First-principles data

At the DFT (r2SCAN) level, a Zn atom (bonded to 4 O; 3.68 Å from the defect) at interstitial H (charge -1; as a hydroxyl; nearest metals Zn at 2.2 Å, Ga at 2.4 Å, Ga at 2.6 Å, In at 2.7 Å and Ga at 3.1 Å) in InGaZnO₄ (amorphous) (remark: such values missed their lab check; a learned potential made the glass; the structure isn't a minimum in HSE06; metals trap two of the electrons, and in HSE06 such forms are almost never as stable as charge +1; includes a lasting rearrangement of the glass) shows a ⁶⁷Zn NQCC (C_Q) of -12.5 MHz and a quadrupolar asymmetry parameter ηQ of 0.34.